With DFT (r2SCAN), we obtain for Pd6PbTe2 (palladium lead telluride) (I4mm) an atomic volume of 19 Å^3/atom. With DFT (r2SCAN), we obtain for beta-tin selenide a total magnetic moment per atom of 0.0 μB per atom. With r²SCAN+rVV10, we obtain for KInP2 (P21) a crystal density of 3.22 g/cm3 and an E_coh per atom of 3.13 eV/atom. With r²SCAN+U, we obtain for NbO4Sb (Pnc2) a ΔEf of -2.3 eV/atom.